bare AlN (10-10) substrate, B atom (in BF2; bonded to 2 F, and to N of the surface) of reacted BF3 (split into BF2 (on Al and N) and F (on Al)), surface coverage 1.08 nm⁻² by r²SCAN on r²SCAN+rVV10 geometries (remark: other products may be lower; less sure, as electrons probably drifted into a level that the hole pulls down) → Bader charge on core-ionised B, counting the hole's positive charge 1.84 e, ΔN_Bader of the adsorbate (core-hole state minus ground state, overestimates charge transfer) 1.01
B-for-Ta substitution in amorphous TaC, site-averaged by r2SCAN (remark: a learned potential made the glass) → Bader charge on the B atom 0.95 e, atoms-in-molecules (AIM) volume of B 6.7 Å3, magnetic moment of B 0 Bohr magnetons, minimum interatomic distance to B 1.56 angstrom
4H-carborundum (P6_3mc, #186), (Al_Si + B_Si) complex, 4H polytype, charge 0, on the Si site with 4 C at 1.88 to 1.89 Å and the Si site with 4 C at 1.89 to 1.90 Å, atom: B with 3 C at 1.60 to 1.66 Å, part of the defect by r2SCAN → ground-state partial charge on boron from Bader analysis 1.75 e
bare cubic TaN(100), distorted, B atom (bonded to 3 F, and to N of the surface) of intact adsorbed BF3, coverage 0.65 per nm² by r²SCAN on r²SCAN+rVV10 geometries (remark: the thin slab distorts; the surface is metastable, as it has a lower form) → initial-state Bader charge of B (no core hole) 2.40 e, Bader charge on core-ionised B, counting the hole's positive charge 1.91 e, ΔN_Bader of the adsorbate (core-hole state minus ground state, overestimates charge transfer) 0.93
(111)-oriented TiN with one NH on every N site of the next growth layer, B atom (bonded to 3 Cl, and to N of the surface) of intact adsorbed BCl3, surface coverage 1.08 nm⁻² by r²SCAN on r²SCAN+rVV10 geometries (remark: an idealized termination) → initial-state Bader charge of B (no core hole) 2.08 e, Bader charge on core-ionised B, counting the hole's positive charge 0.73 e, ΔN_Bader of the adsorbate (core-hole state minus ground state, overestimates charge transfer) 0.92
h-BN (P63/mmc), Be on B's site next to N on B's site, at the measured lattice, charge +1, atom: B with 3 N at 1.42 to 1.51 Å, 2.5 Å from the defect by r2SCAN → ground-state partial charge on boron from Bader analysis 2.22 e, change in B Bader charge relative to the perfect crystal 0.00 e
zircon-type hafnium(IV) silicate, (B_Si + V_O) complex, charge +1, atom: B with 3 O at 1.38 to 1.39 Å, part of the defect by r2SCAN → ground-state partial charge on boron from Bader analysis 2.35 e
elemental iron (Im-3m, #229), B interstitial migration, ferromagnetic, highest transition state on the 3D diffusion path, B with 4 Fe neighbors by RPBE → Bader charge on B -0.44 e, QTAIM atomic basin volume of B 7.7 Å3, local magnetic moment on B 0.15 Bohr magnetons, Δμ_tot relative to the defect-free crystal -0.7 Bohr magnetons
bare C54-phase TiSi2(001), B atom (bonded to 3 C, and to Si of the surface) of intact adsorbed BMe3, surface coverage 0.64 nm⁻² by r²SCAN on r²SCAN+rVV10 geometries (remark: the thin slab distorts; the surface is metastable, as it has a lower form; a bond of the surface opens) → initial-state Bader charge of B (no core hole) 1.54 e, Bader charge on core-ionised B, counting the hole's positive charge -0.34 e, ΔN_Bader of the adsorbate (core-hole state minus ground state, overestimates charge transfer) 1.08
gallium mononitride (P6_3mc, #186), brittle cleavage along a (10-10) sheet of B solutes occupying Ga lattice sites, wurtzite, 1.51 B atoms/nm² (1 per 4 primitive surface cells), charge-neutral supercell, cleaved across an interlayer spacing of 1.84 Å, both faces terminated by Ga and N, B at the relaxed surface after cleavage by r2SCAN → Bader charge on B 2.18 e, minimum B-N distance 1.41 angstrom, height of boron relative to the outermost substrate atom -0.55 angstrom
additional boron atom in the amorphous Ni50Ta50 matrix, atom relaxed after insertion at the largest voids, unweighted mean over sites by r2SCAN (remark: a learned potential made the glass) → QTAIM charge of B at the equilibrium position -1.07 e, Bader atomic volume of B in the relaxed resting position 9.8 Å3, magnetic moment of B at its equilibrium site 0 Bohr magnetons, distance from B to its nearest neighbor at rest 2.04 angstrom
OH-terminated m-ZrO2(-111) (4.5 bridging OH nm⁻²), B atom (bonded to 3 F, and to O of the surface) of intact adsorbed BF3, surface coverage 0.75 nm⁻² by r²SCAN on r²SCAN+rVV10 geometries (remark: a bond of the surface opens) → initial-state Bader charge of B (no core hole) 2.45 e, Bader charge on core-ionised B, counting the hole's positive charge 2.28 e, ΔN_Bader of the adsorbate (core-hole state minus ground state, overestimates charge transfer) 0.50
one additional B atom incorporated in an amorphous Ti37Al27C36 matrix, in one cell, at the highest saddle of the easiest endless path, with nearby atoms Al 2.06, Al 2.10, Ti 2.20, Al 2.31 Å away by r2SCAN (remark: a learned potential made the glass) → B Bader charge -2.95 e, estimated partial volume per B atom 5.1 Å3, maximum atomic displacement in the host (occurring for Al) 0.42 angstrom